Calculated properties

Crystal & Space group & Method & Average AM spin splitting [eV] & Altermagnetic (AM) stabilisation energy ΔE = min(E_non-AM) − min(E_AM) [meV per magnetic atom] \\
\hline
Fe2O(PO4) & C2/c & r2SCAN+U & 0.195 & 18.4 \\